HSE06 gives Mg2AlNbO6 (space group Fm-3m) (remark: without LO-TO splitting) a highest Γ-point phonon frequency of 981 1/cm.
HISS predicts that Cs3Bi3Te2SSe3 (space group Cm) (remark: without LO-TO splitting) has a highest Γ-point phonon frequency of 255 1/cm.
HSE06 gives Li3CuCl4 (space group R3m) (remark: without LO-TO splitting) a highest Γ-point phonon frequency of 408 1/cm.
MACE-MPA-0 (machine-learned potential) gives TaZnGaAl (space group I-4m2) (remark: without LO-TO splitting) a highest Γ-point phonon frequency of 348 1/cm.